DFT results

formula; system; method; remark; isotropic HFCC of ⁶⁷Zn [MHz]; ⁶⁷Zn hyperfine coupling Axx (smallest-magnitude principal value) [MHz]; principal ⁶⁷Zn hyperfine coupling constant of intermediate magnitude [MHz]; principal value of A(⁶⁷Zn) with the largest magnitude [MHz]
In-Ga-Zn oxide (amorphous, 1:4:1 metal atomic ratio); "Zn atom (neighbours O at 1.91, 1.95, 1.95 and 1.99 Å; nearest metal Zn at 2.86 Å; 6.14 Å from the defect) at an O vacancy holding one H (charge 0; as H on metal; the missing O was bonded to 2 Ga; nearest metals Ga at 1.8 Å, Ga at 2.5 Å, Zn at 2.7 Å, Ga at 2.8 Å and Zn at 3.0 Å)"; LAK on r²SCAN geometries; "not checked against measurements; a learned potential made the glass; the isotropic part lacks core polarization; this form is never the stable one in HSE06"; 9.7; 9.0; 9.2; 11.0